At the r²SCAN level, Pt2Ni (I4_1/amd, No. 141) shows a net moment of 0.54 μB per atom.

According to SevenNet-0 (machine-learned potential), neutral Al on the Ni site (Al_Ni) in TiRuNiAl (F-43m, No. 216) (32-atom cell, chemical potentials of the pure elements) has a defect formation energy of 0.37 eV.

At the HSE06 level, ScMnPt2 (I4/mmm, No. 139) shows a net moment of 1.15 μB per atom.

At the r²SCAN level, a (110)-oriented Sc5GeS4 surface (I4/m, No. 87) (film 11.7 angstroms in thickness) shows a computed band gap of 0.00 eV.